CuAu-I ordered In0.5Ga0.5As (P-4m2, #115), As-site vacancy adjacent to S replacing As (V_As–S_As), ordered model with indium and gallium on alternate (001) planes (actual alloy mostly disordered), defect charge 0 by r²SCAN (remark: such values missed their lab check, which had only other elements; one k-point can split like atoms by about 0.3 eV) => initial-state ΔBE(In 3d) vs. defect-free crystal (single atom at r = 1.1 Å from defect center) 0.26 eV, initial-state ΔBE(In 3d) vs. defect-free crystal (single atom at r = 2.9 Å from defect center) 0.05 eV, initial-state ΔBE(Ga 2p) w.r.t. perfect crystal (one atom at r = 3.8 Å from defect center, 3rd highest value of 3 site types at this r) -0.52 eV, gallium 2p initial-state chemical shift in binding energy, referenced to the perfect lattice, for the atom with the 2nd highest value among 3 distinct kinds lying 3.8 Å from the centre of the defect 0.22 eV, gallium 2p initial-state core-level shift (CLS) in binding energy with respect to the pristine crystal, for the one atom with the highest value among 3 inequivalent types 3.8 Å from the center of the defect 0.49 eV, initial-state ΔBE(In 3d) vs. defect-free crystal (single atom at r = 3.8 Å from defect center) 0.43 eV